First-principles data

Calculations on the gas-phase reaction BiH2(NHMe) → BiH2 + NHMe with PBE0-D3(BJ) yield a Bi-N bond distance to the departing ligand in the reactant complex of 2.137 Å, a sum of Wiberg-Mayer bond orders to the leaving ligand of 0.89, a compliance-based force constant of the bond that breaks of 215 N/m, a net Bader charge on the leaving group in the reactant of -0.45 e and a De to unrelaxed fragments of 207 kJ/mol. With r2SCAN, we obtain for the substitutional W-P pair (both on Cu sites) in Cu (copper) (space group Fm-3m, No. 225) (separated by 4.45 Å, their lattice sites by 4.37 Å, 2 host atoms adjacent to both, 108-site supercell) (remark: this method missed its lab check on indium's pairs in Cu and Ag) an E_bind (> 0 attractive, < 0 repulsive) of 0.067 eV. Calculations on the reaction O-ZnEt* + O3 → O-Zn(OOOEt)* (oxidant's insertion; following O-H* + ZnEt2 → O-ZnEt* + C2H6; the grafted Zn is bonded to one O and one OH of the surface) on hydroxylated wurtzite ZnO(0001), with 5.6 bridging OH per nm² (1.08 nm² cell) with r²SCAN+rVV10 (remark: the polar slab has an unscreened field) yield a Zn-O bond length of the newly formed bond in the product of 1.86 Å and a C-O bond length of the newly formed bond in the product of 1.43 Å. Calculations on dissociative electron ionisation of isolated SiF2(NH2)2 (products: SiF2(NH2), NH2⁺, 2 e⁻) with B2GP-PLYP-D3(BJ)//ωB97X-D3(BJ) (remark: not checked against measurements) yield a thermochemical onset at 0 K of 16.06 eV. Calculations on rutile-structured TiO2 ((111) film at 25% of the full misfit strain on IrO2, space group C2/m, ideal rutile axes with a ≤ b, single domain, T = 0 K, constant strain) with r²SCAN+rVV10 with PBEsol's Born charges and ε∞ (remark: this method missed its lab check; its symmetry isn't settled; undoped rutile TiO2 comes out much too soft) yield a minimum principal static relative permittivity of 169, a median eigenvalue of the static permittivity tensor εs of 279 and a maximum principal static relative permittivity of 427. Calculations on the Cr–Se pair (neutral atoms, isolated) (ΔE = E_pair − ΣE_atom, lowest electronic state identified) with scalar-relativistic MP2 (remark: not checked against measurements) yield an interatomic potential energy U(r) at r = 0.9 Å of 173.5 eV, an interatomic potential energy U(r) at r = 1 Å of 107.0 eV, an interatomic potential energy U(r) at r = 1.1 Å of 68.52 eV, an interatomic potential energy U(r) at r = 1.2 Å of 43.30 eV, an interatomic potential energy U(r) at r = 1.3 Å of 26.76 eV and an interatomic potential energy U(r) at r = 1.4 Å of 15.97 eV. Calculations on the reaction Si3H8* → SiH3SiH2* + SiH3* on Ni/Si-terminated NiSi(111) with optB88-vdW//rev-vdW-DF2 (remark: the same calculation in rev-vdW-DF2 missed its lab check) yield an Ea from the adsorbed reactant of 0.81 eV and a transition-state energy relative to the gas-phase reactant of 0.14 eV. Calculations on an O atom (bonded to 4 In; 3.24 Å from the defect) at an O vacancy (charge +2; the missing O was bonded to 2 In, 1 Ga and 1 Zn; nearest metals In at 2.1 Å, In at 2.3 Å, Ga at 2.4 Å, Zn at 2.9 Å and Ga at 3.3 Å) in amorphous 3:1:2 indium-gallium-zinc oxide with r2SCAN (remark: such values missed their lab check; a learned potential made the glass; includes a lasting rearrangement of the glass) yield a ¹⁷O quadrupolar coupling constant C_Q of 1.67 MHz and a ηQ of 0.48. With B2GP-PLYP-D3(BJ)//ωB97X-D3(BJ), we obtain for gas-phase negative ion formation via e⁻ + HfHF2 → HfF2⁻ + H (remark: not checked against measurements) a thermochemical onset at 0 K of 2.06 eV. With ωB97X-D3(BJ), we obtain for gaseous CF⁻ (triplet, anion of: carbon monofluoride) a distance between the carbon and fluorine atoms of 1.430 Å. Calculations on a single W adatom on the Ru_0.75Sn_0.25 top layer of Ru(0001) with RPBE (remark: not checked against measurements; the added element's arrangement is assumed) yield an activation energy for adatom hopping along the easiest direction of 1.810 eV and an activation energy for adatom exchange with a surface atom of 1.823 eV. Calculations on an O atom (bonded to 1 In, 2 Ga and 1 Zn; 3.82 Å from the defect) at interstitial H (charge +1; as a hydroxyl; nearest metals Zn at 2.4 Å, Zn at 2.5 Å, In at 2.6 Å, In at 2.8 Å and Ga at 3.3 Å) in amorphous InGaZnO4 quenched at 3 K/ps with r2SCAN (remark: not checked against measurements; a learned potential made the glass; without the cell's charged background, about 0.2 eV higher per unit of positive charge; with the core hole its sign may differ) yield an initial-state O 1s core-level binding energy shift relative to the O average in the defect-free film of 0.02 eV and an initial-state oxygen 1s core-electron binding energy minus that of the same atom without the defect of 0.09 eV. Calculations on the gas-phase ion-pair formation e⁻ + BMe2(OH2) → BMe(OH2)⁺ + CH3⁻ + e⁻ with ωB97M-V//ωB97X-D3(BJ) (remark: not checked against measurements) yield a thermochemical onset at 0 K of 9.58 eV. With HSE06-D3(BJ)//r²SCAN+rVV10, we obtain for the etch step (*Ge)3GeH + HCl(g) → (*Ge)3GeCl + H2(g) (HCl replacing H) on Ge(111), with one H on each top Ge atom (1.25 nm² cell) (remark: its k-points omit Γ, so the gap may be too wide) a calculated thin-slab bandgap (before the etch step, surface states included) of 1.82 eV, a pre-reaction highest occupied energy level of the slab with respect to vacuum of -4.88 eV, an E_LUMO (slab, before reaction, vs. vacuum) of -3.06 eV, a calculated energy gap Eg of the thin slab with its surface states at the transition state of 1.65 eV, a calculated Eg (thin slab with surface states, after the step, any gaseous product desorbed) of 1.82 eV and a vacuum-aligned highest occupied level of the product slab, free of gaseous products of -5.18 eV. Calculations on lutetium-doped ZrO2 in the polar Pca2_1 phase, Lu on 6.25% of cation sites with compensating V_O on 1.56% of O sites ((001) film, equibiaxial strain +2%, one SQS realization, cell contents Zr30Lu2O63) with r2SCAN (remark: not checked against measurements) yield a mean static relative permittivity at constant strain of 28.2, an out-of-plane static dielectric constant at fixed strain of 30.2, an ε∞ (mean) of 4.94, an εa at fixed strain (static, long axis) of 22.4, a static dielectric constant along b at fixed strain of 32.0 and a static dielectric constant parallel to the polarization axis c at constant strain of 30.2. With LAK on r²SCAN geometries, we obtain for an O atom (bonded to 3 In and 1 Zn; 2.66 Å from the defect) at interstitial H (charge -1; as a hydroxyl; nearest metals Zn at 2.2 Å, Zn at 2.4 Å, In at 2.6 Å, In at 2.6 Å and In at 2.7 Å) in amorphous indium zinc oxide with an atomic In:Zn ratio of 1:1 (remark: such values missed their lab check; a learned potential made the glass; metals trap two of the electrons, and in HSE06 such forms are almost never as stable as charge +1; includes a lasting rearrangement of the glass) a ¹⁷O quadrupolar coupling constant C_Q of -1.59 MHz. With r²SCAN with semicore states, we obtain for an O atom (bonded to 2 In, 1 Ga and 1 Zn at 1.81 to 2.31 Å) in amorphous In-Ga-Zn oxide (In:Ga:Zn = 1:3:2) (defect-free, quenched sample 3) (remark: such values missed their lab check; a learned potential made the glass; the sign means little, as η is near 1) a ¹⁷O quadrupolar coupling constant C_Q of 3.15 MHz. Calculations on BaPdGe3 (space group I4mm, No. 107) (r2SCAN-optimized geometry) with PBEsol yield an areal ballistic conductance for transport normal to the (001) plane of 0.362 ×10¹⁵ S/m², an areal ballistic conductance for transport normal to the (100) plane of 0.495 ×10¹⁵ S/m², an areal ballistic conductance for transport normal to the (110) plane of 0.496 ×10¹⁵ S/m², an areal ballistic conductance for transport normal to the (101) plane of 0.484 ×10¹⁵ S/m² and an areal ballistic conductance for transport normal to the (111) plane of 0.489 ×10¹⁵ S/m². With PBE0-D3(BJ)//ωB97X-D3(BJ), we obtain for the gas-phase dissociative ionization e⁻ + Zr(NMe2)2(OH) → Zr(NMe2)2 + OH⁺ + 2 e⁻ (remark: not checked against measurements; a ground state's spin is unsure) a thermochemical onset at 0 K of 18.45 eV. Calculations on the point defect Au_Ti in rutile (titania) with r2SCAN (remark: the spin is unsure) yield an unpaired electron count at charge +1 of 0.0, an unpaired electron count at charge -1 of 0.0, an unpaired electron count at charge -2 of 1, an unpaired electron count at charge -3 of 0.0 and a local magnetic moment on the Au atom in charge state -2, within its PAW sphere of 0.47 μB. With scalar-relativistic CCSD(T), we obtain for the He–Cs pair (neutral atoms, isolated) (ΔE = E_pair − ΣE_atom, lowest electronic state identified) (remark: not checked against measurements) an interatomic potential energy U(r) at r = 1.6 Å of 5.164 eV, an interatomic potential energy U(r) at r = 1.8 Å of 2.724 eV, an interatomic potential energy U(r) at r = 2 Å of 1.425 eV, an interatomic potential energy U(r) at r = 2.2 Å of 0.755 eV, an interatomic potential energy U(r) at r = 2.4 Å of 0.418 eV and an interatomic potential energy U(r) at r = 2.6 Å of 0.250 eV. With ωB97M-V//ωB97X-D3(BJ), we obtain for the appearance of Cl⁺ from gaseous SnH3Cl under electron impact (co-products: SnH3 + 2 e⁻) (remark: not checked against measurements) a thermochemical onset at 0 K of 16.94 eV. With optB88-vdW//r²SCAN+rVV10, we obtain for the reaction Mo(cht)(CO)3 → Mo(cht)(CO)2* + CO (Mo(cht)(CO)3 = tricarbonyl(cycloheptatriene)molybdenum) at a full inhibitor layer of bis(dimethylamino)dimethylsilane (bound by SiMe2(NMe2)2 + H* → SiC4H12N* + C2H7N; 2.1 per nm²) on amorphous SiO2 with 4.1 OH per 100 Å² of surface (1.45 nm² of surface per supercell) (remark: not checked against measurements; one patch of a glass that a learned potential made; other bonds change too; the slab has a lower form) a ΔEr for forming the adsorbed products from the non-interacting reactants of 0.71 eV and an energy of the separated products relative to the separated reactants of 0.89 eV. Calculations on the gas-phase ion-pair formation e⁻ + SnMe3(NHMe) → SnMe2(NHMe)⁺ + CH3⁻ + e⁻ with r²SCAN-D4//ωB97X-D3(BJ) (remark: not checked against measurements) yield a thermochemical onset at 0 K of 8.78 eV. With r²SCAN+rVV10//rev-vdW-DF2, we obtain for the reaction Ni(cyclo[CCHCHCHCH])* → Ni* + cyclo[CCHCHCHCH]* on Ni-terminated δ-Ni2Si(100) (axes b < a < c) (remark: this method puts whole depositions too far uphill) a reaction energy relative to isolated adsorbed species, without coadsorbate interactions of 0.43 eV. Calculations on the Σ9 (114)[1-10] symmetric tilt grain boundary in bcc W with PBEsol (remark: the same calculation in r2SCAN missed its lab check) yield a grain boundary energy per unit area of 2.543 J/m2. With r²SCAN ΔSCF on r²SCAN+rVV10 geometries, we obtain for an N atom (in C4H14HfN3; bonded to 2 C and Hf; one of 2 alike) of the adsorbed product of the step N-Hf(NMe2)3* + NH3 → N-Hf(NH2)(NMe2)2* + HNMe2 (earlier: Hf(NMe2)4 binds at N-H and loses NMe2 as HNMe2) on NH2/NH-terminated β-Si3N4(0001) with 6.0 NH2 nm⁻² and 6.0 NH nm⁻² (adsorbed at an areal density of 0.67/nm²) (remark: its lab check passed, but had no case like this; the product may have lower forms) a N 1s binding energy (referenced to the vacuum level of the adsorbate-free surface, calibrated to one measured line) of 401.13 eV, a nitrogen 1s core-electron binding energy shift (ΔCEBE) from the same level in the substrate of 0.71 eV, a N 1s initial-state shift vs. the substrate line of 0.30 eV and a N 1s core-level shift from the substrate line (final-state part only) of 0.41 eV. With r2SCAN, we obtain for an O atom (bonded to 3 In; 3.70 Å from the defect) at an O vacancy holding one H (charge +1; as H on metal; the missing O was bonded to 1 In and 2 Ga; nearest metals Ga at 2.1 Å, Ga at 2.4 Å, In at 2.7 Å, Zn at 3.2 Å and Zn at 3.2 Å) in amorphous In-Ga-Zn oxide (In:Ga:Zn = 2:1:2) (remark: such values missed their lab check; a learned potential made the glass) a ¹⁷O quadrupolar coupling constant C_Q of 3.90 MHz and a ηQ of 0.35. With ωB97M-V//ωB97X-D3(BJ), we obtain for gaseous Ir(OAc)⁻ (rearranged, anion of: (acetato)iridium) (remark: a ground state's spin is unsure) a multiplicity of the most stable spin state of 2. With optB88-vdW//rev-vdW-DF2, we obtain for the fragmentation of adsorbed AlH(CH3)2F into AlH(CH3)F and CH3 adspecies on Al-terminated Al3Ti(110) (remark: the same calculation in rev-vdW-DF2 missed its lab check) an Ea from the adsorbed reactant of 0.35 eV. With r²SCAN+rVV10, we obtain for HfO2:B (6.25 cat%) in the monoclinic P21/c phase with compensating V_O on 1.56% of sites (zero external stress, random alloy modelled by one Hf30B2O63 SQS) (remark: not checked against measurements) an ε∞ (mean) of 4.42. Calculations on rs-Al0.67Sc0.33N doped with 18.8 cat.% Mg and compensated by V_N on 6.25% of the N sites (zero external stress, random alloy modelled by one Al23Sc16Mg9N45 SQS) with r2SCAN (remark: not checked against measurements) yield a unit-cell dimension a of 4.299 Å.